Calculations on an O atom (bonded to 4 Zn at 1.91 to 2.05 Å) in Ga-Zn-O in the amorphous phase (Ga:Zn at. ratio 1:5) (defect-free, quenched sample 7) with r2SCAN with semicore states (remark: such values missed their lab check; a learned potential made the glass) yield a quadrupole coupling C_Q of ¹⁷O of -2.14 MHz.
With HSE, we obtain for the B$_{Si}$-Ti$_{Hf}$ associate in zircon-type hafnium orthosilicate (charge 0, spin 1/2, about Cs symmetry, nucleus: B with 3 O at 1.40 Å, part of the defect, 2.27 Å from the atom with the most spin) (remark: a lower, rearranged state exists) a quadrupole coupling eQVzz/h of ¹¹B of 3.46 MHz, a field-gradient asymmetry η of 0.12, a net spin on the atom (in its Voronoi cell) of -0.003 electrons and a net p spin on the atom (in its PAW sphere) of -0.001 electrons.
With r²SCAN, we obtain for a Si vacancy with added 4 H near the interface of SiO$_2$ on Si(001) (model 2) (2.7 Å into the Si from interface 1) (remark: one site in one model; includes a wider rearrangement of the stack; not checked against measurements) a binding energy (positive if bound) relative to 4 free H atoms (charge 0 before and after) of 11.11 eV, a binding energy (positive if bound) relative to 4 free H atoms (Fermi level at the VBM of Si) of 11.11 eV, a binding energy (positive if bound) relative to 4 free H atoms (Fermi level at mid-gap of Si) of 11.10 eV and a binding energy (positive if bound) relative to 4 free H atoms (Fermi level at the CBM of Si) of 10.72 eV.
With optB88-vdW//rev-vdW-DF2, we obtain for the reaction CH3OH* → CH2OH* + H* on Si/Ti-terminated C54-TiSi2(131) (axes a < b < c) (remark: not checked against measurements) a reaction energy (each species adsorbed separately) of 0.38 eV.